{"formula": "(110)-oriented SrAg3Ga2 surface", "sg": "C2/m", "case": "8.2 Å thick film", "xc": "r2SCAN", "surface energy σ [J/m^2]": 0.91}
{"formula": "(100)-oriented ordered Hf0.8Ti0.2N surface", "sg": "I4/m", "case": "10.6 Å thick film", "xc": "PBEsol", "surface energy σ [J/m^2]": 2.17}
{"formula": "(101)-oriented Pt3Ga surface", "sg": "I4/mcm", "case": "9.0 Å thick film", "xc": "rev-vdW-DF2", "remark": "doubtful: it includes the strain energy of another functional's geometry", "surface energy σ [J/m^2]": 1.80}
{"formula": "LiP (lithium monophosphide)", "sg": "P21/c", "case": "(010) slab, 12.3 Å thick film", "xc": "HSE06", "remark": "doubtful: it includes the strain energy of another functional's geometry", "surface energy σ [J/m^2]": 0.85}
{"formula": "(110)-oriented AuZnGe surface", "sg": "F-43m", "case": "10.7 Å thick film", "xc": "SevenNet-l3i5 (machine-learned potential)", "surface energy σ [J/m^2]": 0.53}
{"formula": "(11-20)-oriented NbPtCu surface", "sg": "P-6m2", "case": "6.5 Å thick film", "xc": "HSE06", "remark": "doubtful: it includes the strain energy of another functional's geometry", "surface energy σ [J/m^2]": 2.32}
{"formula": "(100)-oriented TiNbSb surface", "sg": "I4mm", "case": "8.8 Å thick film", "xc": "LDA", "remark": "doubtful: it includes the strain energy of another functional's geometry", "surface energy σ [J/m^2]": 2.00}
{"formula": "(110)-oriented MgTiAuAg surface", "sg": "F-43m", "case": "4.6 Å thick film", "xc": "GAM", "remark": "doubtful: it includes the strain energy of another functional's geometry", "surface energy σ [J/m^2]": 1.20}
{"formula": "(110)-oriented TaMo2 surface", "sg": "P4/mmm", "case": "4.5 Å thick film", "xc": "HSE06", "remark": "doubtful: it includes the strain energy of another functional's geometry", "surface energy σ [J/m^2]": 3.15}
{"formula": "(001)-oriented ScNi4As2 surface", "sg": "P42/mnm", "case": "3.7 Å thick film", "xc": "PBEsol", "surface energy σ [J/m^2]": 1.71}
{"formula": "Ca2LaY", "sg": "P4mm", "case": "(110) surface, 10.5 Å film", "xc": "HSE06", "remark": "doubtful: it includes the strain energy of another functional's geometry", "surface energy σ [J/m^2]": 0.62}
{"formula": "(100)-oriented Au2Cu8Ge surface", "sg": "C2/m", "case": "12.6 Å thick film", "xc": "PBEsol", "surface energy σ [J/m^2]": 1.32}
{"formula": "(11-20)-oriented WTi2SiC4 surface", "sg": "P3m1", "case": "8.1 Å thick film", "xc": "SOGGA", "remark": "doubtful: it includes the strain energy of another functional's geometry", "surface energy σ [J/m^2]": 2.09}
{"formula": "(010)-oriented Zn3SeTe2 surface", "sg": "Cc", "case": "6.3 Å thick film", "xc": "Stillinger-Weber (force field)", "surface energy σ [J/m^2]": 0.80}
{"formula": "(110)-oriented ordered Ta0.5Nb0.5W0.5Mo0.5 surface", "sg": "P4mm", "case": "9.0 Å thick film", "xc": "LDA", "remark": "doubtful: it includes the strain energy of another functional's geometry", "surface energy σ [J/m^2]": 3.08}
{"formula": "AgInSn", "sg": "F-43m", "case": "(110) surface, 4.7 Å film", "xc": "PET-MAD-S 1.6 (machine-learned potential)", "surface energy σ [J/m^2]": 0.59}
{"formula": "(001)-oriented RuPd2NiGe2 surface", "sg": "P42/nmc", "case": "12.7 Å thick film", "xc": "PBEsol", "surface energy σ [J/m^2]": 1.41}
{"formula": "(001)-oriented NbGaF6 surface", "sg": "Fm-3m", "case": "4.5 Å thick film", "xc": "LDA", "remark": "doubtful: it includes the strain energy of another functional's geometry", "surface energy σ [J/m^2]": 0.11}
{"formula": "(11-20)-oriented BaVRuO6 surface", "sg": "P312", "case": "5.1 Å thick film", "xc": "CHGNet 0.3.0 (machine-learned potential)", "remark": "not the ground state", "surface energy σ [J/m^2]": 0.21}
{"formula": "HfCrFeAl", "sg": "F-43m", "case": "(110) surface, 8.6 Å film", "xc": "PBEsol", "surface energy σ [J/m^2]": 2.47}
{"formula": "(11-20)-oriented CsO3Cl surface", "sg": "R3m", "case": "6.3 Å thick film", "xc": "PBEsol", "surface energy σ [J/m^2]": 0.14}
{"formula": "(100)-oriented Al3BP3As surface", "sg": "Pmm2", "case": "9.2 Å thick film", "xc": "LDA", "remark": "doubtful: it includes the strain energy of another functional's geometry", "surface energy σ [J/m^2]": 0.96}
{"formula": "(10-10)-oriented YbZnPb surface", "sg": "P63mc", "case": "16.3 Å thick film", "xc": "PBEsol", "surface energy σ [J/m^2]": 1.07}
{"formula": "(11-20)-oriented CsCrTe2 surface", "sg": "R-3m", "case": "8.3 Å thick film", "xc": "HSE06", "remark": "doubtful: it includes the strain energy of another functional's geometry", "surface energy σ [J/m^2]": 0.29}
{"formula": "V5Al", "sg": "Cmmm", "case": "(100) surface, 4.3 Å film", "xc": "r2SCAN+D3(BJ)-ATM", "surface energy σ [J/m^2]": 2.79}
{"formula": "(010)-oriented Sc5MoN6 surface", "sg": "C2/m", "case": "9.3 Å thick film", "xc": "HSE06", "remark": "doubtful: it includes the strain energy of another functional's geometry", "surface energy σ [J/m^2]": 2.62}
{"formula": "(100)-oriented Fe5Pt5Pd2 surface", "sg": "C2/m", "case": "6.0 Å thick film", "xc": "SevenNet-0 (machine-learned potential)", "surface energy σ [J/m^2]": 1.81}
{"formula": "HfZr2C3", "sg": "P-3m1", "case": "(10-10) surface, 11.4 Å film", "xc": "WC", "remark": "doubtful: it includes the strain energy of another functional's geometry", "surface energy σ [J/m^2]": 4.01}
{"formula": "(11-20)-oriented CsAcS2 surface", "sg": "R-3m", "case": "8.9 Å thick film", "xc": "r2SCAN+rVV10", "surface energy σ [J/m^2]": 0.71}
{"formula": "(10-10)-oriented Pd2Bi surface", "sg": "P-62m", "case": "20.0 Å thick film", "xc": "PET-MAD-S 1.6 (machine-learned potential)", "surface energy σ [J/m^2]": 0.89}
{"formula": "(10-10)-oriented CoNi3 surface", "sg": "R-3m", "case": "6.4 Å thick film", "xc": "PET-OMat-S (machine-learned potential)", "surface energy σ [J/m^2]": 2.42}
{"formula": "(11-20)-oriented ordered Hg0.25Zn0.75S0.75Te0.25 surface", "sg": "P3m1", "case": "10.0 Å thick film", "xc": "r2SCAN+SOC", "remark": "doubtful: it includes the strain energy of another functional's geometry", "surface energy σ [J/m^2]": 0.21}